PET-OMat-S (machine-learned potential) gives LiCaN [#131] an isotropic shear modulus μ (Hill approximation) of 36.88 GPa, a Hill-averaged Young's modulus of 92.89 GPa, a C11 of 136.4 GPa, a C12 of 33.09 GPa, a C13 of 31.35 GPa and a C33 of 116.6 GPa.

PET-MAD-S 1.6+D3(BJ) (machine-learned potential) predicts that TeAsI [P3m1] has an isotropic shear modulus μ (Hill approximation) of 14.43 GPa, a Hill-averaged Young's modulus of 35.78 GPa, a C11 of 58.65 GPa, a C12 of 16.96 GPa, a C13 of 9.43 GPa and a C33 of 30.35 GPa.

PET-OMat-S (machine-learned potential) predicts that HfGaAl2 [I4/mmm] has an isotropic shear modulus μ (Hill approximation) of 70.05 GPa, a Hill-averaged Young's modulus of 171.8 GPa, a C11 of 167.0 GPa, a C12 of 96.03 GPa, a C13 of 56.66 GPa and a C33 of 189.3 GPa.

PET-OMAD-S (machine-learned potential) gives InB4P4Sb [#44] an isotropic shear modulus μ (Hill approximation) of 68.04 GPa, a Hill-averaged Young's modulus of 172.0 GPa, a Poisson's ratio (Voigt–Reuss–Hill average) of 0.264, a Vickers hardness (empirical model) of 10.28 GPa, a longitudinal acoustic velocity (polycrystalline average) of 6.870 km s⁻¹ and a vt (polycrystal) of 3.892 km s⁻¹.

MACE-MPA-0 (machine-learned potential) predicts that CuSbS [#31] has an isotropic shear modulus μ (Hill approximation) of 21.20 GPa, a Hill-averaged Young's modulus of 57.66 GPa, a Poisson's ratio (Voigt–Reuss–Hill average) of 0.360, a longitudinal acoustic velocity (polycrystalline average) of 3.990 km s⁻¹, a vt (polycrystal) of 1.865 km s⁻¹ and an elastic Debye temperature θD of 231.3 K.

PET-OMat-S (machine-learned potential) predicts that V6WO12 [R-3] has an isotropic shear modulus μ (Hill approximation) of 75.62 GPa, a Hill-averaged Young's modulus of 199.1 GPa, a C11 of 278.8 GPa, a C12 of 146.7 GPa, a C13 of 112.2 GPa and a C33 of 325.8 GPa.

SevenNet-0 (machine-learned potential) predicts that Ba3CuN2O [#123] has an isotropic shear modulus μ (Hill approximation) of 21.61 GPa, a Hill-averaged Young's modulus of 57.37 GPa, a C11 of 77.46 GPa, a C12 of 40.77 GPa, a C13 of 36.01 GPa and a C33 of 125.8 GPa.

PBEsol+D3(BJ)-ATM predicts that Cs2SnCl4I2 [#139] has an isotropic shear modulus μ (Hill approximation) of 7.07 GPa, a Hill-averaged Young's modulus of 18.61 GPa, a C11 of 26.54 GPa, a C12 of 11.51 GPa, a C13 of 14.86 GPa and a C33 of 18.31 GPa.

MACE-MPA-0 (machine-learned potential) gives SrEuIr4Ge4 [#65] an isotropic shear modulus μ (Hill approximation) of 54.96 GPa, a Hill-averaged Young's modulus of 137.4 GPa, a Poisson's ratio (Voigt–Reuss–Hill average) of 0.250, a longitudinal acoustic velocity (polycrystalline average) of 3.841 km s⁻¹, a vt (polycrystal) of 2.218 km s⁻¹ and an elastic Debye temperature θD of 273.3 K.

PET-OMat-S (machine-learned potential) predicts that Pt2CoAl3 [P4/mmm] has an isotropic shear modulus μ (Hill approximation) of 47.35 GPa, a Hill-averaged Young's modulus of 130.6 GPa, a C11 of 205.5 GPa, a C12 of 160.6 GPa, a C13 of 167.3 GPa and a C33 of 217.3 GPa.

PET-OMat-S (machine-learned potential) gives Sr2ZnNi3Si4N2 [#21] an isotropic shear modulus μ (Hill approximation) of 51.93 GPa, a Hill-averaged Young's modulus of 134.8 GPa, a maximum phonon frequency at Γ (simulation cell) of 947.3 1/cm, a mixing energy relative to SrNi2Si2N and SrZn2Si2N in the I4/mmm structure of -1.918 meV/atom, a Poisson's ratio (Voigt–Reuss–Hill average) of 0.298 and a longitudinal acoustic velocity (polycrystalline average) of 5.980 km s⁻¹.

PET-OMat-S (machine-learned potential) gives In3GaAsBi3 [#160] an isotropic shear modulus μ (Hill approximation) of 14.55 GPa, a Hill-averaged Young's modulus of 38.13 GPa, a C11 of 56.19 GPa, a C12 of 24.43 GPa, a C13 of 18.91 GPa and a C33 of 63.94 GPa.

DFT (PBEsol) gives ScInS2 [#166] an isotropic shear modulus μ (Hill approximation) of 31.70 GPa, a Hill-averaged Young's modulus of 79.70 GPa, an energy per atom referenced to the R3m structure of -7.16 meV/atom, a Poisson's ratio (Voigt–Reuss–Hill average) of 0.257 and a longitudinal acoustic velocity (polycrystalline average) of 4.742 km s⁻¹.

DFT (PBEsol) gives CdIn2GeSb3As [Cm] an isotropic shear modulus μ (Hill approximation) of 21.73 GPa, a Hill-averaged Young's modulus of 56.56 GPa, a maximum phonon frequency at Γ (simulation cell) of 231.7 1/cm, a mixing energy relative to CdIn2GeAs4 and CdIn2GeSb4 in the I-42m structure of 8.854 meV/atom, a Poisson's ratio (Voigt–Reuss–Hill average) of 0.302 and a longitudinal acoustic velocity (polycrystalline average) of 3.664 km s⁻¹.

DFT (PBEsol) gives AlNbO4 [#13] an isotropic shear modulus μ (Hill approximation) of 90.67 GPa, a Hill-averaged Young's modulus of 237.7 GPa, a maximum phonon frequency at Γ (simulation cell) of 828.4 1/cm, a Poisson's ratio (Voigt–Reuss–Hill average) of 0.311, a longitudinal acoustic velocity (polycrystalline average) of 8.064 km s⁻¹ and a vt (polycrystal) of 4.225 km s⁻¹.

PET-OMat-S (machine-learned potential) predicts that Be2MgCdSe4 [#82] has an isotropic shear modulus μ (Hill approximation) of 28.83 GPa, a Hill-averaged Young's modulus of 74.08 GPa, a C11 of 89.73 GPa, a C12 of 44.70 GPa, a C13 of 44.19 GPa and a C33 of 73.27 GPa.

rVV10 predicts that Bi3AsS2Se4 [#8] has an isotropic shear modulus μ (Hill approximation) of 20.76 GPa, a Hill-averaged Young's modulus of 52.22 GPa and a Poisson's ratio (Voigt–Reuss–Hill average) of 0.258.

PET-MAD-S 1.6 (machine-learned potential) gives Ta4AlSi [#97] an isotropic shear modulus μ (Hill approximation) of 102.0 GPa, a Hill-averaged Young's modulus of 256.3 GPa, a C11 of 286.3 GPa, a C12 of 130.8 GPa, a C13 of 108.2 GPa and a C33 of 310.9 GPa.

PET-OMAD-S (machine-learned potential) gives In2Al2AsSb3 [#115] an isotropic shear modulus μ (Hill approximation) of 25.35 GPa, a Hill-averaged Young's modulus of 64.99 GPa, a C11 of 89.64 GPa, a C12 of 21.32 GPa, a C13 of 38.17 GPa and a C33 of 72.24 GPa.

MACE-MPA-0 (machine-learned potential) predicts that MgAuAl4 [#12] has an isotropic shear modulus μ (Hill approximation) of 13.75 GPa, a Hill-averaged Young's modulus of 38.95 GPa, a Poisson's ratio (Voigt–Reuss–Hill average) of 0.416, a longitudinal acoustic velocity (polycrystalline average) of 4.253 km s⁻¹, a vt (polycrystal) of 1.609 km s⁻¹ and an elastic Debye temperature θD of 210.7 K.

PET-OMat-S+D3(BJ) (machine-learned potential) predicts that BaCaPBr [#160] has an isotropic shear modulus μ (Hill approximation) of 18.84 GPa, a Hill-averaged Young's modulus of 47.41 GPa, a C11 of 61.13 GPa, a C12 of 19.89 GPa, a C13 of 20.97 GPa and a C33 of 49.42 GPa.

MACE-MPA-0 (machine-learned potential) predicts that CrRh4 [#139] has an isotropic shear modulus μ (Hill approximation) of 132.1 GPa, a Hill-averaged Young's modulus of 336.9 GPa, a C11 of 446.1 GPa, a C12 of 112.8 GPa, a C13 of 185.5 GPa and a C33 of 387.8 GPa.

PET-OMat-S (machine-learned potential) gives Ca2Pd2Ru2Si3Ge [#5] an isotropic shear modulus μ (Hill approximation) of 62.58 GPa, a Hill-averaged Young's modulus of 157.7 GPa, a maximum phonon frequency at Γ (simulation cell) of 369.6 1/cm, a mixing energy relative to CaPdRuGe2 and CaPdRuSi2 in the I-4m2 structure of 0.264 meV/atom, a Poisson's ratio (Voigt–Reuss–Hill average) of 0.260 and a longitudinal acoustic velocity (polycrystalline average) of 5.589 km s⁻¹.

SevenNet-0 (machine-learned potential) gives Ga2Al2B3P7 [Imm2] an isotropic shear modulus μ (Hill approximation) of 34.13 GPa, a Hill-averaged Young's modulus of 91.69 GPa, a Poisson's ratio (Voigt–Reuss–Hill average) of 0.343, a Vickers hardness (empirical model) of 5.154 GPa, a longitudinal acoustic velocity (polycrystalline average) of 6.696 km s⁻¹ and a vt (polycrystal) of 3.273 km s⁻¹.

MACE-MPA-0 (machine-learned potential) predicts that LiSc2TaO6 [#14] has an isotropic shear modulus μ (Hill approximation) of 58.31 GPa, a Hill-averaged Young's modulus of 148.1 GPa, a Poisson's ratio (Voigt–Reuss–Hill average) of 0.270, a longitudinal acoustic velocity (polycrystalline average) of 5.831 km s⁻¹, a vt (polycrystal) of 3.275 km s⁻¹ and an elastic Debye temperature θD of 481.8 K.

PET-OMat-S (machine-learned potential) predicts that CsBeBr3 [#12] has an isotropic shear modulus μ (Hill approximation) of 3.11 GPa, a Hill-averaged Young's modulus of 8.14 GPa, a maximum phonon frequency at Γ (simulation cell) of 521.0 1/cm, a Poisson's ratio (Voigt–Reuss–Hill average) of 0.310, a longitudinal acoustic velocity (polycrystalline average) of 1.798 km s⁻¹ and a vt (polycrystal) of 0.944 km s⁻¹.

PET-MAD-S 1.6 (machine-learned potential) predicts that Hf4PtZn [#123] has an isotropic shear modulus μ (Hill approximation) of 45.36 GPa, a Hill-averaged Young's modulus of 120.8 GPa, a C11 of 170.6 GPa, a C12 of 84.93 GPa, a C13 of 108.5 GPa and a C33 of 135.3 GPa.

PET-MAD-S 1.6 (machine-learned potential) predicts that BaCdGa2Al [#119] has an isotropic shear modulus μ (Hill approximation) of 35.05 GPa, a Hill-averaged Young's modulus of 85.19 GPa, a C11 of 91.80 GPa, a C12 of 22.00 GPa, a C13 of 35.03 GPa and a C33 of 80.77 GPa.

MACE-MPA-0 (machine-learned potential) gives V6Mo3ZnSn2 [#71] an isotropic shear modulus μ (Hill approximation) of 33.46 GPa, a Hill-averaged Young's modulus of 94.51 GPa, a Poisson's ratio (Voigt–Reuss–Hill average) of 0.412, a longitudinal acoustic velocity (polycrystalline average) of 5.205 km s⁻¹, a vt (polycrystal) of 2.010 km s⁻¹ and an elastic Debye temperature θD of 275.3 K.

PET-OMat-S+D3(BJ) (machine-learned potential) predicts that La2H2ClI3 [#156] has an isotropic shear modulus μ (Hill approximation) of 16.92 GPa, a Hill-averaged Young's modulus of 41.81 GPa, a C11 of 76.84 GPa, a C12 of 20.59 GPa, a C13 of 7.67 GPa and a C33 of 34.30 GPa.

PET-OMat-S (machine-learned potential) gives CoPdGe2Si2 [#166] an isotropic shear modulus μ (Hill approximation) of 39.69 GPa, a Hill-averaged Young's modulus of 107.1 GPa, a C11 of 174.3 GPa, a C12 of 106.3 GPa, a C13 of 86.13 GPa and a C33 of 160.4 GPa.

PET-MAD-S 1.6 (machine-learned potential) predicts that Mg2Ge3S3Se2 [#166] has an isotropic shear modulus μ (Hill approximation) of 40.68 GPa, a Hill-averaged Young's modulus of 101.6 GPa, a C11 of 117.7 GPa, a C12 of 39.48 GPa, a C13 of 44.87 GPa and a C33 of 113.8 GPa.